Task: estimate the PBEsol on r2SCAN+rVV10 geometries result for a free-standing (101) film of 8 cation layers cut from non-polar orthorhombic (Pbcn) Hf0.5Zr0.5O2 (indexed on a 4.9 × 5.7 × 5.2 Å cell, Hf and Zr in alternate planes, bare) (remark: not checked against measurements).
Answer: energy of the parent bulk crystal relative to the bulk monoclinic (P21/c) phase 146.2 meV per cation

Task: estimate the one-shot HSE06 on r2SCAN+rVV10 orbitals and geometries result for a free-standing (111) film of 8 cation layers cut from polar orthorhombic (Pca21) HfO2 (polar axis c, with 4 × (O replaced by 2 F) on each face per 45 Å² cell) (remark: not checked against measurements).
Answer: energy of the parent bulk crystal relative to the bulk monoclinic (P21/c) phase 71.9 meV per cation and IP − IP_bare (each from the bulk valence band edge and averaged over both faces) 1.58 eV

Task: estimate the r2SCAN+rVV10 result for a free-standing (110) film of 2 cation layers cut from tetragonal (P42/nmc) ZrO2 (indexed on a 3.6 × 3.6 × 5.2 Å cell, in-plane lattice relaxed, with areas as cut, bare, held to its symmetry) (remark: not checked against measurements).
Answer: energy of the parent bulk crystal relative to the bulk monoclinic (P21/c) phase 60.9 meV per cation